First-principles data

* CNpO₅Rb (#31): r2SCAN+U C 2p PDOS per atom integrated over occupied states 1.4, band center ε_2p − E_VBM of occupied C states -7.21 eV, O 2p PDOS per atom integrated over occupied states 4.6, band center ε_2p − E_VBM of occupied O states -3.79 eV
* europium copper phosphide EuCuP (#194): DFT-r2SCAN mean Bader basin volume V_Bader of Eu 19.1 Å³, mean Bader basin volume V_Bader of Cu 15.6 Å³, mean Bader basin volume V_Bader of P 23.6 Å³
* Br₆Hg₇P₄ (#14): r2SCAN+rVV10 shifted to the HSE06 gap calculated energy difference ΔE (absorption onset minus band gap) 0.27 eV, direct absorption edge (α = 10 μm⁻¹) 3.06 eV, linear absorption coefficient (direct transitions, 589 nm) 0.00 per μm, theoretical maximum power conversion efficiency of a 0.5 μm thick solar cell from direct absorption 8.2 %
* intermetallic PrPd₂Ga (#62): DFT-r2SCAN mean Bader basin volume V_Bader of Pr 20.1 Å³, mean Bader basin volume V_Bader of Pd 21.2 Å³, mean Bader basin volume V_Bader of Ga 15.1 Å³
* CaSnF4 (P4/mmm): DFT-r2SCAN band gap pressure coefficient -17.0 meV/GPa, calculated dE_g/d ln V 1.40 eV, calculated logarithmic volume derivative of the minimum direct bandgap 2.55 eV, modulus of hydrostatic compression 82.6 GPa
* yttrium chromium oxide YCr₂O₆ (#162): r2SCAN+U wavelength of the reflectance dip 420 nm, reflectance R(λ_dip) 13 %
* strontium uranium molybdenum oxide Sr₂UMoO₆ (#14): r2SCAN+U heat of formation -3.13 eV/atom
* PdCu6Ag (P4/mmm): DFT-r2SCAN (remark: metallic, and in good metals electrons carry most of the heat) bulk/shear modulus ratio 2.78, vl 4.85 km/s, transverse acoustic velocity 2.39 km/s, Debye-averaged speed of sound 2.69 km/s, T_Debye 343 K, minimum lattice thermal conductivity κ_min 0.99 W m⁻¹ K⁻¹